Computed values

HSE06 run on Li₂BeSiTe₄ (space group I4̄) finished: calculated E_gap = 2.23 eV
r²SCAN+SOC run on LaSc3 (space group P-6m2) finished: calculated E_gap = 0.00 eV